{"formula": "subsurface B_i in Ir(100)", "case": "1.7 B nm⁻², minimum-energy subsurface site no deeper than 2.15 Å", "xc": "rev-vdW-DF2", "remark": "the real surface reconstructs, unlike this one; a host atom moved far off its site", "vibrational frequency of B in the fixed host (lowest of three modes) [cm⁻¹]": 221, "vibrational frequency of B in the fixed host (middle of three modes) [cm⁻¹]": 335, "vibrational frequency of B in the fixed host (highest of three modes) [cm⁻¹]": 748}